Formula	System	Functional	Remark	Result
amorphous InGaZnO_x (In/Ga/Zn molar ratio 1/1/2)	Zn atom (bonded to 4 O at 1.91 to 2.04 Å), pristine, quenched model 3	r2SCAN with semicore states	such values missed their lab check; a learned potential made the glass	C_Q (e²qQ/h) of ⁶⁷Zn 19.7 MHz
a free-standing (001) film of 2 cation layers cut from polar orthorhombic (Pca21) ZrO2	polar axis c, with 2 H2O taken up on each face and 1 × (H⁺ taken off on the positive face and H⁺ added on the negative face) per 27 Å² cell	r2SCAN+rVV10	not checked against measurements	⟨q_Bader⟩ of cations in cation layer 1 (numbered from the surface that P points to) 2.69 e; ⟨q_Bader⟩ of cations in cation layer 2 (numbered from the surface that P points to) 2.69 e
gaseous MnI(CO)	name: carbonyliodomanganese	ωB97M-V//ωB97X-D3(BJ)	-	Mn 3d AO contribution to the ionized MO (vertical ionization) 46 %; C 2p AO contribution to the ionized MO (vertical ionization) 29 %; O 2p AO contribution to the ionized MO (vertical ionization) 16 %; I 5p AO contribution to the ionized MO (vertical ionization) 5 %; fraction of the vertically ionized orbital outside the occupied free-atom shells 4 %; root-mean-square orbital radius r_rms of the electron removed by vertical ionization 1.7 Å
atomistic model 2 of a layer of SiO2 on top of Si3N4	N atom (bonded to 4 Si at 1.80 to 2.03 Å; 2.0 Å from the defect's centre; 5.5 Å into the amorphous Si3N4 from the interface) at a Si dangling bond (backed by three N) (charge +1; 6.4 Å into the amorphous Si3N4 from the interface) in a stack	r2SCAN ΔSCF on HSE06 geometries	atoms' shifts narrowly missed their lab check; one small model of the interface	N 1s CLS vs. the same atom with the defect absent 1.65 eV